DFT results

compound & case & method & conduction band minimum below the vacuum level [eV] \\
\hline
ZrS$_{2}$ & free-standing 2D crystal & r²SCAN & 5.23 \\